Computed values

We ran r²SCAN+rVV10 on orthorhombic BaLaAuSe3 (Cmcm, #63) and found that its electron density-of-states effective mass is 1.3 m_0, its effective conduction band density of states (300 K) is 3.8e+19 per cm³, its energy of the next conduction band above the lowest one is 0.06 eV, its mh is 0.69 m_0, its mdh* is 0.75 m_0 and its effective density of states at the valence band edge at 300 K is 1.6e+19 per cm³.

We ran DFT (r2SCAN) on orthorhombic KVO2(IO3)2·H2O (P212121, #19) and found that its electron density-of-states effective mass is 21 m_0, its effective conduction band density of states (300 K) is 2.4e+21 per cm³, its energy of the next conduction band above the lowest one is 0.00 eV, its mh is 12 m_0, its mdh* is 9.8 m_0 and its effective density of states at the valence band edge at 300 K is 7.6e+20 per cm³.

When rhombohedral NaPaCl6 (R-3, #148) is calculated with r²SCAN+rVV10, the electron density-of-states effective mass is 45 m_0, the effective conduction band density of states (300 K) is 7.7e+21 per cm³, the energy of the next conduction band above the lowest one is 0.20 eV, the mh is 8.4 m_0, the mdh* is 24 m_0 and the effective density of states at the valence band edge at 300 K is 3e+21 per cm³.

We ran r²SCAN+rVV10 on BaHoAuTe3 (Cmcm) and found that its electron density-of-states effective mass is 0.97 m_0, its effective conduction band density of states (300 K) is 2.4e+19 per cm³, its energy of the next conduction band above the lowest one is 0.10 eV, its mh is 0.37 m_0, its mdh* is 0.44 m_0 and its effective density of states at the valence band edge at 300 K is 7.3e+18 per cm³.

We ran DFT (r2SCAN) on triclinic Nd2W2O7(TeO3)2 (P-1, #2) and found that its electron density-of-states effective mass is 5.3 m_0, its effective conduction band density of states (300 K) is 3e+20 per cm³, its energy of the next conduction band above the lowest one is 0.09 eV, its mh is 4.7 m_0, its mdh* is 5.2 m_0 and its effective density of states at the valence band edge at 300 K is 3e+20 per cm³.

We ran r²SCAN+rVV10 on trigonal NaCaBiBr6 (P-31c, #163) and found that its electron density-of-states effective mass is 3.6 m_0, its effective conduction band density of states (300 K) is 1.7e+20 per cm³, its energy of the next conduction band above the lowest one is 0.00 eV, its mh is 5.8 m_0, its mdh* is 13 m_0 and its effective density of states at the valence band edge at 300 K is 1.1e+21 per cm³.

When K3Ca(PO4)2 (C2/m) is calculated with DFT (r2SCAN), the electron density-of-states effective mass is 2.1 m_0, the effective conduction band density of states (300 K) is 7.9e+19 per cm³, the mh is 6.4 m_0, the mdh* is 8.8 m_0, the effective density of states at the valence band edge at 300 K is 6.6e+20 per cm³ and the spacing between the uppermost valence band and the next one of like spin is 0.00 eV.

When monoclinic Fr5PuO6 (C2/m, #12) is calculated with r²SCAN+rVV10, the electron density-of-states effective mass is 14 m_0, the effective conduction band density of states (300 K) is 1.3e+21 per cm³, the CB1–CB2 separation within the CBM spin channel is 0.00 eV, the opposite-spin CB edge relative to the overall CB minimum is 0.16 eV, the mh is 2.1 m_0 and the mdh* is 3.0 m_0.

When rhombohedral Na3Tl3CoF8 (R-3m, #166) is calculated with r²SCAN+U, the electron density-of-states effective mass is 0.55 m_0, the effective conduction band density of states (300 K) is 1e+19 per cm³, the CB1–CB2 separation within the CBM spin channel is 1.12 eV, the opposite-spin CB edge relative to the overall CB minimum is 0.01 eV, the mh is 19 m_0 and the mdh* is 13 m_0.

When orthorhombic MgCrSi2O6 (Pbca, #61) is calculated with r²SCAN+U, the electron density-of-states effective mass is 15 m_0, the effective conduction band density of states (300 K) is 1.4e+21 per cm³, the CB1–CB2 separation within the CBM spin channel is 0.00 eV, the mdh* is 30 m_0, the effective density of states at the valence band edge at 300 K is 4.1e+21 per cm³ and the spacing between the uppermost valence band and the next one of like spin is 0.00 eV.

When cubic RbK2MnH6 (Fm-3m, #225) is calculated with DFT (r2SCAN), the electron density-of-states effective mass is 2.1 m_0, the effective conduction band density of states (300 K) is 7.8e+19 per cm³, the CB1–CB2 separation within the CBM spin channel is 0.00 eV, the mh is 9.4 m_0, the mdh* is 9.3 m_0 and the effective density of states at the valence band edge at 300 K is 7.2e+20 per cm³.

We ran DFT (r2SCAN) on tetragonal PbLa2S4 (I-42d, #122) and found that its electron density-of-states effective mass is 1.1 m_0, its effective conduction band density of states (300 K) is 2.8e+19 per cm³, its energy of the next conduction band above the lowest one is 0.37 eV, its mh is 1.5 m_0, its mdh* is 4.8 m_0 and its effective density of states at the valence band edge at 300 K is 2.6e+20 per cm³.